formula  case  method  Hirshfeld charge on the I atom [e]  Hirshfeld charge on each F atom [e]
gaseous IF4⁻  singlet, anion of: iodine tetrafluoride  ωB97X-D3(BJ)  0.47  -0.37